Computed values

r²SCAN predicts that 119Sn Mössbauer spectroscopy of Ti-Ir-Sn compound Ti4Ir7Sn6 (Im-3m, no. 229) has an isomer shift at Sn nuclei (CaSnO3 or SnO2 standard) of 1.39 mm/s, a Sn quadrupole splitting of 0.19 mm/s, a Vzz at the Sn nucleus of -2.27 ×10²¹ V/m² and an EFG asymmetry parameter η at the Sn site of 0.32.
r²SCAN gives the 119Sn Mössbauer spectrum of Zr3SnO4F6 (Fm-3m) an isomer shift at Sn nuclei (CaSnO3 or SnO2 standard) of 4.57 mm/s and a Sn quadrupole splitting of 0.00 mm/s.
r²SCAN gives 119Sn Mössbauer spectroscopy of Ni-Al-Sn compound Ni9Al2Sn (P4/mmm, no. 123) an isomer shift at Sn nuclei (CaSnO3 or SnO2 standard) of 1.43 mm/s, a Sn quadrupole splitting of -0.23 mm/s, a Vzz at the Sn nucleus of 2.76 ×10²¹ V/m² and an EFG asymmetry parameter η at the Sn site of 0.00.
r²SCAN predicts that the 119Sn Mössbauer spectrum of La12Fe6Sn (Im-3) has an isomer shift at Sn nuclei (CaSnO3 or SnO2 standard) of 1.83 mm/s, a Sn quadrupole splitting of -0.16 mm/s, a Vzz at the Sn nucleus of 1.81 ×10²¹ V/m² and an EFG asymmetry parameter η at the Sn site of 0.63.
r²SCAN gives 119Sn Mössbauer spectroscopy of Mg2Pd4SnSb (magnesium palladium tin antimonide) (R-3m, no. 166) an isomer shift at Sn nuclei (CaSnO3 or SnO2 standard) of 1.42 mm/s, a Sn quadrupole splitting of 0.07 mm/s, a Vzz at the Sn nucleus of -0.79 ×10²¹ V/m² and an EFG asymmetry parameter η at the Sn site of 0.00.
r²SCAN gives the 119Sn Mössbauer spectrum of Ti5Sn (P-62m) an isomer shift at Sn nuclei (CaSnO3 or SnO2 standard) of 1.51 mm/s, a Sn quadrupole splitting of 0.19 mm/s, a Vzz at the Sn nucleus of -2.26 ×10²¹ V/m² and an EFG asymmetry parameter η at the Sn site of 0.00.
r²SCAN+rVV10 predicts that 119Sn Mössbauer spectroscopy of CsSnVBr6 (cesium tin vanadium bromide) (P312, no. 149) has an isomer shift at Sn nuclei (CaSnO3 or SnO2 standard) of 3.38 mm/s, a Sn quadrupole splitting of -0.13 mm/s, a Vzz at the Sn nucleus of 1.56 ×10²¹ V/m² and an EFG asymmetry parameter η at the Sn site of 0.00.
r²SCAN+rVV10 gives 119Sn Mössbauer spectroscopy of Y3SnTe2 (yttrium tin telluride) (Immm, no. 71) an isomer shift at Sn nuclei (CaSnO3 or SnO2 standard) of 1.83 mm/s, a Sn quadrupole splitting of -0.33 mm/s, a Vzz at the Sn nucleus of 3.74 ×10²¹ V/m² and an EFG asymmetry parameter η at the Sn site of 0.59.
r²SCAN gives 119Sn Mössbauer spectroscopy of Y-Pt-Sn compound YPt3Sn (I4mm, no. 107) an isomer shift at Sn nuclei (CaSnO3 or SnO2 standard) of 1.61 mm/s, a Sn quadrupole splitting of 1.35 mm/s, a Vzz at the Sn nucleus of -16.2 ×10²¹ V/m² and an EFG asymmetry parameter η at the Sn site of 0.00.
r²SCAN gives 119Sn Mössbauer spectroscopy of Pr-Au-Sn compound PrAuSn (P6_3mc, no. 186) an isomer shift at Sn nuclei (CaSnO3 or SnO2 standard) of 1.82 mm/s, a Sn quadrupole splitting of -0.60 mm/s, a Vzz at the Sn nucleus of 7.24 ×10²¹ V/m² and an EFG asymmetry parameter η at the Sn site of 0.00.
r²SCAN predicts that 119Sn Mössbauer spectroscopy of Ni-Pt-Sn compound Ni14PtSn (Amm2, no. 38) has an isomer shift at Sn nuclei (CaSnO3 or SnO2 standard) of 1.32 mm/s, a Sn quadrupole splitting of -0.44 mm/s, a Vzz at the Sn nucleus of 4.86 ×10²¹ V/m² and an EFG asymmetry parameter η at the Sn site of 0.72.
r²SCAN predicts that 119Sn Mössbauer spectroscopy of Zr5SnSb3 (zirconium tin antimonide) (P6_3/mcm, no. 193) has an isomer shift at Sn nuclei (CaSnO3 or SnO2 standard) of 1.87 mm/s, a Sn quadrupole splitting of -1.46 mm/s, a Vzz at the Sn nucleus of 17.6 ×10²¹ V/m² and an EFG asymmetry parameter η at the Sn site of 0.00.
r²SCAN predicts that 119Sn Mössbauer spectroscopy of GaSnO2 (gallium tin oxide) (R-3m, no. 166) has an isomer shift at Sn nuclei (CaSnO3 or SnO2 standard) of 2.70 mm/s, a Sn quadrupole splitting of -1.57 mm/s, a Vzz at the Sn nucleus of 18.9 ×10²¹ V/m² and an EFG asymmetry parameter η at the Sn site of 0.00.
r²SCAN gives 119Sn Mössbauer spectroscopy of Pd-In-Sn compound PdInSn (Fmmm, no. 69) an isomer shift at Sn nuclei (CaSnO3 or SnO2 standard) of 2.25 mm/s, a Sn quadrupole splitting of 0.90 mm/s, a Vzz at the Sn nucleus of -10.2 ×10²¹ V/m² and an EFG asymmetry parameter η at the Sn site of 0.61.
r²SCAN gives 119Sn Mössbauer spectroscopy of La-Rh-Ga-Sn compound La2Rh4Ga3Sn (P-4m2, no. 115) an isomer shift at Sn nuclei (CaSnO3 or SnO2 standard) of 1.71 mm/s, a Sn quadrupole splitting of 0.58 mm/s, a Vzz at the Sn nucleus of -7.00 ×10²¹ V/m² and an EFG asymmetry parameter η at the Sn site of 0.00.
r²SCAN+rVV10 predicts that 119Sn Mössbauer spectroscopy of Sc4SnBiTe2 (scandium tin bismuth telluride) (P2/m, no. 10) has an isomer shift at Sn nuclei (CaSnO3 or SnO2 standard) of 1.88 mm/s, a Sn quadrupole splitting of 0.04 mm/s, a Vzz at the Sn nucleus of -0.49 ×10²¹ V/m² and an EFG asymmetry parameter η at the Sn site of 0.36.
r²SCAN gives 119Sn Mössbauer spectroscopy of Hf-Nb-Sn compound Hf2NbSn (P4/mmm, no. 123) an isomer shift at Sn nuclei (CaSnO3 or SnO2 standard) of 1.45 mm/s, a Sn quadrupole splitting of -0.01 mm/s, a Vzz at the Sn nucleus of 0.136 ×10²¹ V/m² and an EFG asymmetry parameter η at the Sn site of 0.00.
r²SCAN gives the 119Sn Mössbauer spectrum of Ba3In4Sn2 (C2/m) an isomer shift at Sn nuclei (CaSnO3 or SnO2 standard) of 1.94 mm/s, a Sn quadrupole splitting of 0.96 mm/s, a Vzz at the Sn nucleus of -11.5 ×10²¹ V/m² and an EFG asymmetry parameter η at the Sn site of 0.16.
r²SCAN gives 119Sn Mössbauer spectroscopy of Ca-Rh-Sn compound Ca8RhSn2 (C2/m, no. 12) an isomer shift at Sn nuclei (CaSnO3 or SnO2 standard) of 1.83 mm/s, a Sn quadrupole splitting of 0.51 mm/s, a Vzz at the Sn nucleus of 5.42 ×10²¹ V/m² and an EFG asymmetry parameter η at the Sn site of 0.97.
r²SCAN gives 119Sn Mössbauer spectroscopy of ordered Ni3Sn0.5Ge0.5 (P-6m2, no. 187) an isomer shift at Sn nuclei (CaSnO3 or SnO2 standard) of 1.30 mm/s, a Sn quadrupole splitting of 0.12 mm/s, a Vzz at the Sn nucleus of -1.46 ×10²¹ V/m² and an EFG asymmetry parameter η at the Sn site of 0.00.
r²SCAN+rVV10 predicts that 119Sn Mössbauer spectroscopy of NaCuSnCl6 (sodium copper tin chloride) (P-31c, no. 163) has an isomer shift at Sn nuclei (CaSnO3 or SnO2 standard) of 0.90 mm/s, a Sn quadrupole splitting of -0.05 mm/s, a Vzz at the Sn nucleus of 0.60 ×10²¹ V/m² and an EFG asymmetry parameter η at the Sn site of 0.00.
r²SCAN gives the 119Sn Mössbauer spectrum of Ti2Fe3Sn (P63/mmc) an isomer shift at Sn nuclei (CaSnO3 or SnO2 standard) of 1.47 mm/s, a Sn quadrupole splitting of 0.62 mm/s, a Vzz at the Sn nucleus of -7.42 ×10²¹ V/m² and an EFG asymmetry parameter η at the Sn site of 0.00.
r²SCAN gives the 119Sn Mössbauer spectrum of SnNb3(PO4)6 (R3) an isomer shift at Sn nuclei (CaSnO3 or SnO2 standard) of -0.38 mm/s, a Sn quadrupole splitting of -0.06 mm/s, a Vzz at the Sn nucleus of 0.76 ×10²¹ V/m² and an EFG asymmetry parameter η at the Sn site of 0.00.
r²SCAN predicts that 119Sn Mössbauer spectroscopy of AgSnNb2S4 (silver tin niobium sulfide) (P-3m1, no. 164) has an isomer shift at Sn nuclei (CaSnO3 or SnO2 standard) of 3.08 mm/s, a Sn quadrupole splitting of -1.18 mm/s, a Vzz at the Sn nucleus of 14.2 ×10²¹ V/m² and an EFG asymmetry parameter η at the Sn site of 0.00.
r²SCAN+rVV10 predicts that 119Sn Mössbauer spectroscopy of Cs3Sn2I9 (cesium tin iodide) (P-3m1, no. 164) has an isomer shift at Sn nuclei (CaSnO3 or SnO2 standard) of 2.53 mm/s, a Sn quadrupole splitting of 0.16 mm/s, a Vzz at the Sn nucleus of -1.92 ×10²¹ V/m² and an EFG asymmetry parameter η at the Sn site of 0.00.
r²SCAN predicts that 119Sn Mössbauer spectroscopy of Li-Cu-Sn compound Li2CuSn2 (I4_1/amd, no. 141) has an isomer shift at Sn nuclei (CaSnO3 or SnO2 standard) of 1.98 mm/s, a Sn quadrupole splitting of 1.12 mm/s, a Vzz at the Sn nucleus of 11.7 ×10²¹ V/m² and an EFG asymmetry parameter η at the Sn site of 1.
r²SCAN predicts that the 119Sn Mössbauer spectrum of La3Pd2PtSn3 (P-62m) has an isomer shift at Sn nuclei (CaSnO3 or SnO2 standard) of 1.82 mm/s, a Sn quadrupole splitting of -0.76 mm/s, a Vzz at the Sn nucleus of 8.58 ×10²¹ V/m² and an EFG asymmetry parameter η at the Sn site of 0.66.
r²SCAN predicts that the 119Sn Mössbauer spectrum of Ba3Pd3Sn (Cmcm) has an isomer shift at Sn nuclei (CaSnO3 or SnO2 standard) of 1.84 mm/s, a Sn quadrupole splitting of 0.63 mm/s, a Vzz at the Sn nucleus of -7.28 ×10²¹ V/m² and an EFG asymmetry parameter η at the Sn site of 0.52.
r²SCAN gives 119Sn Mössbauer spectroscopy of Mn-Rh-Sn compound Mn3Rh4Sn (I4/mmm, no. 139) an isomer shift at Sn nuclei (CaSnO3 or SnO2 standard) of 1.30 mm/s, a Sn quadrupole splitting of -0.09 mm/s, a Vzz at the Sn nucleus of 1.14 ×10²¹ V/m² and an EFG asymmetry parameter η at the Sn site of 0.00.
r²SCAN+rVV10 gives 119Sn Mössbauer spectroscopy of SnNS (P2_1/c, no. 14) an isomer shift at Sn nuclei (CaSnO3 or SnO2 standard) of 3.47 mm/s, a Sn quadrupole splitting of 1.59 mm/s, a Vzz at the Sn nucleus of -19.1 ×10²¹ V/m² and an EFG asymmetry parameter η at the Sn site of 0.01.
r²SCAN+rVV10 predicts that 119Sn Mössbauer spectroscopy of Tl3InSn3S8 (thallium indium tin sulfide) (R-3m, no. 166) has an isomer shift at Sn nuclei (CaSnO3 or SnO2 standard) of 2.11 mm/s, a Sn quadrupole splitting of -0.26 mm/s, a Vzz at the Sn nucleus of 3.13 ×10²¹ V/m² and an EFG asymmetry parameter η at the Sn site of 0.35.
r²SCAN predicts that 119Sn Mössbauer spectroscopy of Ag6SnSb (silver tin antimonide) (Pmm2, no. 25) has an isomer shift at Sn nuclei (CaSnO3 or SnO2 standard) of 2.09 mm/s, a Sn quadrupole splitting of 0.14 mm/s, a Vzz at the Sn nucleus of -1.62 ×10²¹ V/m² and an EFG asymmetry parameter η at the Sn site of 0.20.